Within DFT (PBEsol), a neutral Cd antisite on the Hg site (site 1 of 3) in trigonal Hg$_3$Cd$_3$S$_5$Te (space group P3m1) (vs. pure elements, 36 atoms/cell) is found to have a formation energy E$_f$ of -0.86 eV.

Within HSE06 hybrid DFT, a neutral Al antisite on the Pd site (11-fold site) in tetragonal Hf-Pd-Al compound HfPd$_5$Al (space group P4/mmm) (vs. pure elements, 56 atoms/cell) (remark: doubtful: it includes the strain energy of another functional's geometry) is found to have a formation energy E$_f$ of 0.45 eV.

Within DFT (PBEsol), a neutral vacancy on the Pt sublattice (site 1 of 3) in tetragonal Ca-Pt-Au-Sn compound Ca$_2$Pt$_4$AuSn$_3$ (space group P$\bar{4}$m2) (vs. pure elements, 30 atoms/cell) is found to have a formation energy E$_f$ of 1.35 eV.

A neutral vacancy on the Se sublattice (site 4 of 4) in monoclinic Ge$_8$S$_3$Se$_4$Te (space group Pm) (vs. pure elements, 32 atoms/cell) was studied in LAK (remark: doubtful: it includes the strain energy of another functional's geometry), where its formation energy E$_f$ equals 1.94 eV.

Within SOGGA11, the neutral Li interstitial in infinite-layer CuCaO$_2$ (vs. pure elements, 32 atoms/cell) (remark: doubtful: it includes the strain energy of another functional's geometry) is found to have a formation energy E$_f$ of 0.06 eV.

Within DFT-LDA, neutral interstitial Ir in monoclinic Ca$_3$Ir$_2$Si$_4$ (calcium iridium silicide) (space group C2/m) (vs. pure elements, 27 atoms/cell) (remark: doubtful: it includes the strain energy of another functional's geometry) is found to have a formation energy E$_f$ of 0.65 eV.

A neutral Al interstitial in Ba3Au4Al4 (space group I-42m) (33-atom cell, from the pure elements) was studied in PET-OMAD-S (machine-learned potential), where its formation energy E$_f$ equals 1.43 eV.

Within r2SCAN+rVV10, a neutral vacancy on the S sublattice (6-fold site) in orthorhombic SrCuBiS$_3$ (strontium copper bismuth sulfide) (space group Cmcm) (vs. pure elements, 36 atoms/cell) is found to have a formation energy E$_f$ of 2.91 eV.

Within optB88-vdW, the neutral N interstitial in tetragonal PdNiGe (palladium nickel germanide) (space group P4/nmm) (vs. pure elements, 24 atoms/cell) (remark: doubtful: it includes the strain energy of another functional's geometry) is found to have a formation energy E$_f$ of 4.04 eV.

A neutral vacancy on the Ge sublattice (next to 1 Ge, 1 Si and 2 Sn) in monoclinic ordered Sn$_{0.3}$Ge$_{0.3}$Si$_{0.4}$ (space group Cm) (vs. pure elements, 30 atoms/cell) was studied in r2SCAN meta-GGA, where its formation energy E$_f$ equals 2.33 eV.

Within r2SCAN meta-GGA, a neutral vacancy on the As sublattice (next to 3 B and 1 Ga) in trigonal GaBAs$_2$ (space group P3m1) (vs. pure elements, 36 atoms/cell) (remark: doubtful) is found to have a formation energy E$_f$ of 1.52 eV.

Within HSE06 hybrid DFT, a neutral Cu antisite on the Al site in Heusler AlCu$_2$Hf (space group Fm$\bar{3}$m) (vs. pure elements, 32 atoms/cell) (remark: doubtful: it includes the strain energy of another functional's geometry) is found to have a formation energy E$_f$ of 0.70 eV.

Within BEEF-vdW, a neutral vacancy on the Ta sublattice (site 2 of 3) in trigonal Ta$_5$NbC$_6$ (tantalum niobium carbide) (space group P$\bar{3}$m1) (vs. pure elements, 48 atoms/cell) (remark: doubtful: it includes the strain energy of another functional's geometry) is found to have a formation energy E$_f$ of 3.92 eV.

Within rVV10, a neutral vanadium antisite on the W site in orthorhombic W$_2$VSnS$_8$ (tungsten vanadium tin sulfide) (space group Imm2) (vs. pure elements, 24 atoms/cell) is found to have a formation energy E$_f$ of -0.26 eV.

Within r2SCAN meta-GGA, a neutral Al vacancy in Ti2CoAl (space group I4/mmm) (32-atom cell, from the pure elements) (remark: doubtful: the cells may be in different spin or electronic states, so their differences needn't come from the stated change) is found to have a formation energy E$_f$ of 3.89 eV.

A neutral vacancy on the Cl sublattice in monoclinic AlSCl (space group P2$_1$/m) (vs. pure elements, 48 atoms/cell) was studied in r2SCAN+D3(BJ), where its formation energy E$_f$ equals 3.84 eV.

A neutral vacancy on the Pt sublattice (5-fold site) in tetragonal Ba-Pt-Ga compound BaPt$_2$Ga$_2$ (space group P4/nmm) (vs. pure elements, 30 atoms/cell) was studied in r2SCAN+SOC (remark: doubtful: it includes the strain energy of another functional's geometry), where its formation energy E$_f$ equals 1.95 eV.

Within r2SCAN+D3(BJ)-ATM, a neutral Sb antisite on the In site (site 2 of 4) in triclinic ordered InP$_{0.5}$Sb$_{0.5}$ (space group P1) (vs. pure elements, 32 atoms/cell) (remark: doubtful) is found to have a formation energy E$_f$ of 1.85 eV.

Within r2SCAN+D3(BJ)-ATM, a neutral vacancy on the Mo sublattice (site 6 of 6) in orthorhombic Hf-V-Mo compound HfVMo$_{14}$ (space group Cmmm) (vs. pure elements, 32 atoms/cell) is found to have a formation energy E$_f$ of 3.37 eV.

Within DFT-LDA, a neutral Zn vacancy in BaCaZnTe3 (space group Cmcm) (36-atom cell, from the pure elements) (remark: doubtful: it includes the strain energy of another functional's geometry) is found to have a formation energy E$_f$ of 2.24 eV.

Within PET-MAD-S 1.6 (machine-learned potential), a neutral vacancy on the Cu sublattice in rhombohedral Y$_2$CuSe (yttrium copper selenide) (space group R$\bar{3}$m) (vs. pure elements, 28 atoms/cell) is found to have a formation energy E$_f$ of 0.25 eV.

Within DFT (PBEsol), a neutral vacancy on the vanadium sublattice (8-fold site) in tetragonal V-Au compound V$_3$Au$_2$ (space group I4/mmm) (25-atom cell, Au-rich growth conditions) is found to have a formation energy E$_f$ of 2.43 eV.

Within HSE06 hybrid DFT, a neutral Ca-on-Y antisite in CaYSeS (space group R3m) (28-atom cell, from the pure elements) (remark: doubtful: it includes the strain energy of another functional's geometry) is found to have a formation energy E$_f$ of -0.31 eV.

Within SevenNet-l3i5 (machine-learned potential), a neutral Rh antisite on the Ir site in tetragonal Ta-Mn-Ir-Rh compound TaMnIrRh (space group I$\bar{4}$m2) (vs. pure elements, 32 atoms/cell) is found to have a formation energy E$_f$ of 0.16 eV.